Calculated properties

K6CaSi8 (Pa-3), no spin
functional: r2SCAN meta-GGA
V/N: 35.7 Å³ per atom

SrScF5 (P-1)
functional: r2SCAN meta-GGA
V/N: 13.9 Å³ per atom

monoclinic Ga5ScAs (P2/m)
functional: r2SCAN meta-GGA
V/N: 19.8 Å³ per atom

Sc4Sb2S9 (C2/m)
functional: r2SCAN+rVV10
V/N: 23.0 Å³ per atom